First-principles data

formula, symmetry, case, method, remark, result
WTa2ZrC4, #119, "(100) surface, 11.2 Å film", r2SCAN meta-GGA, -, γ_surf 1.45 J m-2
HfPt2S2Se4, P3m1, "P substituting for S (next to 3 Hf), 1 in 8", r2SCAN+D3(BJ), -, substitution energy 2.45 eV
Pd5Ti3, #123, -, mTASK, -, electronic density of states near the Fermi level (within about 0.4 eV) 0.599 states/eV per atom
Au3V2, #129, -, r2SCAN meta-GGA, -, highest spin moment of any atom 2.058 Bohr magnetons
Zn3CdMg2O6, #6, "neutral vacancy on the magnesium sublattice (V_Mg) (site 1 of 2), 24-atom cell", r2SCAN meta-GGA, -, total spin magnetic moment of the cell 2 Bohr magnetons; highest spin moment of any atom 0.411 Bohr magnetons
Ni2Pt4Co3, -, "(100) film, about 8 Å thick (on the ordered crystal's own axes), with Al for the outermost Pt", HSE06 hybrid DFT, -, electronic density of states near the Fermi level (within about 0.2 eV) 0.275 states/eV per atom; spin polarization near the Fermi level 3.85 %; highest spin moment of any atom 2.317 Bohr magnetons
La3CrAlS7, P63, "As substituting for S (site 1 of 3), 1 in 14", HISS, "doubtful: the run may have ended in a false, metastable or unconverged electronic or spin state", calculated E_LUMO − E_HOMO 0.000 eV
GaAl6P4As3, Imm2, "neutral As-on-P antisite (site 2 of 2), 28-atom cell, from the pure elements", r2SCAN meta-GGA, -, defect formation enthalpy ΔH_f 0.24 eV
In2Al4P5As, P3m1, -, PET-OMat-S (machine-learned potential), -, compression modulus 71 GPa
GaAl2Ir2La2, #12, -, optB88-vdW, -, calculated band gap 0.00 eV
Na2LiCoH6, -, "(110) film, about 7 Å thick", DFT (PBEsol), -, calculated band gap 1.53 eV
MnGa4, R-3m, "Ru substituting for Ga, 1 in 24", HSE06 hybrid DFT, -, electronic density of states near the Fermi level (within about 0.4 eV) 0.247 states/eV per atom; spin polarization near the Fermi level 6.75 %; total spin magnetic moment of the cell 0.499 Bohr magnetons; highest spin moment of any atom 2.747 Bohr magnetons
Al4Co2Ir, #166, "(0001) surface, 6.5 Å film", vdW-DF, -, γ_surf 1.74 J m-2
LiCrGe2O6, C2/c, "(001) surface, 10.2 Å film", r2SCAN+rVV10, -, highest spin moment of any atom 2.494 Bohr magnetons
Hf4GeC2S, #187, "neutral vacancy on the hafnium sublattice (V_Hf) (site 2 of 2), 32-atom cell, from the pure elements", HSE06 hybrid DFT, doubtful: it includes the strain energy of another functional's geometry, defect formation enthalpy ΔH_f 4.86 eV
SnGe6, #166, "neutral germanium-on-tin antisite defect (Ge_Sn), 42-atom cell, Ge-rich", DFT-LDA, doubtful: it includes the strain energy of another functional's geometry, defect formation enthalpy ΔH_f 0.28 eV
NbSe2I2, -, "neutral vacancy on the niobium sublattice (V_Nb) in a sheet, 30-atom cell", DFT (PBEsol), -, calculated largest energy gap near the Fermi level 0.355 eV; calculated E_LUMO − E_HOMO 0.000 eV
Ba6Ga5N, R-3c, "Cd substituting for Ga (4-fold site), 1 in 10", HSE06 hybrid DFT, -, substitution energy 0.60 eV
Pb2CaTe3, -, "(010) film, about 10 Å thick, with Ba for the outermost Ca", HISS, -, IP 4.49 eV
ZnSr2BaF8, #10, "neutral vacancy on the strontium sublattice (V_Sr), 36-atom cell", HSEsol, -, calculated largest energy gap near the Fermi level 6.662 eV; calculated E_LUMO − E_HOMO 0.000 eV; total spin magnetic moment of the cell 2 Bohr magnetons; highest spin moment of any atom 0.184 Bohr magnetons
Pb2SSe, Cm, "neutral H interstitial, 36-atom cell, from the pure elements", HSE06 hybrid DFT, doubtful: it includes the strain energy of another functional's geometry, defect formation enthalpy ΔH_f 1.21 eV
Ag2Cs3Cl3IBr, #119, -, LAK, doubtful: it includes the strain energy of another functional's geometry, formation energy per atom -1.58 eV atom⁻¹
Hf2PdNi3Al2, P3m1, -, HSE06 hybrid DFT, -, calculated band gap 0.00 eV
Al5GaAs4Sb2, #3, -, PBEsol+D3, -, calculated largest energy gap near the Fermi level 0.751 eV; calculated E_LUMO − E_HOMO 0.751 eV